compound, symmetry, method, heat capacity per unit mass at constant volume and 298 K [J g⁻¹ K⁻¹]
Ge3Sb4O12, I-43d, DFT (r2SCAN), 0.404
CdAl4Sb4S, R3m, r2SCAN+rVV10, 0.307